formula & symmetry & case & method & remark & highest optical phonon frequency at Γ [cm-1] \\
\hline
chalcopyrite silver aluminum disulfide & - & (001) in-plane biaxial strain of +2.4% & PET-OMAD-S (machine-learned potential) & without LO-TO splitting & 425 \\
Cs2KAuF6 & Fm-3m & - & PBEsol & doubtful: the cells may be in different spin or electronic states, so their differences needn't come from the stated change; without LO-TO splitting & 464 \\
Zn$_2$HgCdSe$_4$ & P3m1 & at 2 GPa & r2SCAN & without LO-TO splitting & 236 \\
Zn$_3$SiAl & P6$_3$mc & - & PET-OMat-S (machine-learned potential) & doubtful: it relaxed to a cell whose proportions differ from the given one's by over 8%; without LO-TO splitting & 201 \\
KNaSe & P4/nmm & - & vdW-DF-cx & without LO-TO splitting & 199 \\
Sn$_3$InBa$_2$ & Cm & - & PET-OMat-S (machine-learned potential) & without LO-TO splitting & 132 \\
SnInSb & F$\bar{4}$3m & at the lattice parameters of AgSnSb & HSE06 & without LO-TO splitting & 143 \\
Pb$_3$SnIr$_2$ & Pn$\bar{3}$m & +3% shear, axes [001] and [110] & PBEsol & doubtful: the k-mesh, or the interpolation on it, may be too coarse; without LO-TO splitting & 142 \\